| Crystal | Space group | Functional | Magnetic moment [μB per atom] |
|---|---|---|---|
| Eu2 Mo3 Re1 | P63/mmc | PBE+U | 2.36 |